N12 gives Li2TlRhO4 (P2/m) (remark: doubtful: it includes the strain energy of another functional's geometry) an E_form of -1.1 eV per atom. WC predicts that Y3ZnNiCuAl3 (P-6) has a mean density of states in a window of roughly ±0.2 eV centred on EF of 0.744 states/eV per atom. PBEsol gives CuTaSn (P63/mmc) a bulk elastic modulus of 162 GPa. HSE12s predicts that SrGeNb2O8 (C2/m) has a theoretical energy gap of 6.0 eV.